We ran SCAN+rVV10 on tetragonal InPd6Sb (P4/mmm, No. 123) and found that its electronic density of states near the Fermi level (within about 0.4 eV) is 0.435 states/eV per atom.
We ran MACE-MPA-0 (machine-learned potential) on Au3InGaSb (P21/m) and found that its lowest zone-centre optic mode frequency (negative when imaginary) is 32.03 1/cm.
When Al substituting for Pd (site 1 of 4) in Pd20Te7 (R-3) (1 in 20) is calculated with DFT-r2SCAN, the substitutional energy is -0.90 eV.
We ran DFT-r2SCAN on tellurium substituting for magnesium (Te_{Mg}) (4-fold site) in low-pressure magnesium boron nitride (1/18 substitution) and found that its unit-cell edge length a is 3.594 Å, its c-axis lattice parameter is 15.99 Å and its volume change per atom is 3.151 %.
We ran WC on trigonal Al5Cu5Ag2 (P3m1, No. 156) and found that its electronic density of states near the Fermi level (within about 0.4 eV) is 0.316 states/eV per atom.
When VOF2 (Pnn2) is calculated with DFT-PBEsol, the maximum local spin moment is 0.768 Bohr magnetons.
We ran r²SCAN+SOC on the (100) facet of orthorhombic ordered Mg0.2Cd0.2Zn0.6Te (Imm2, No. 44) (film thickness 8.8 Å) (remark: doubtful: it includes the strain energy of another functional's geometry) and found that its surface energy σ is 0.31 J m-2.
When a neutral indium vacancy defect (Vac_{In}) (13-fold site) in monoclinic In6Pd5 (C2/m, No. 12) (33 atoms/cell) is calculated with DFT-HSE06, the electronic density of states near the Fermi level (within about 0.4 eV) is 0.304 states/eV per atom.
We ran SevenNet-0 (machine-learned potential) on a neutral C vacancy (3-fold site) in K3CuC4N4 (R3c) (48-atom cell, from the pure elements) and found that its E_f is 3.58 eV.
When the (001) surface of CoNi2Al2 (I4/mmm) (7.2 Å film) is calculated with r²SCAN+rVV10, the vacuum work function is 4.80 eV.
We ran DFT-PBEsol on neutral antisite nickel on the copper sublattice (Ni_{Cu}) in tetragonal CuNiPd6 (P4/mmm, No. 123) (32 atoms/cell) (remark: doubtful) and found that its total spin magnetic moment of the cell is 7.058 Bohr magnetons.
When cubic ordered NbCoSi0.25Ge0.75 (P-43m, No. 215) is calculated with DFT-PBEsol, the transverse sound velocity vt of the polycrystalline aggregate is 3.683 km s⁻¹ and the θD from the mean sound velocity is 496.9 K.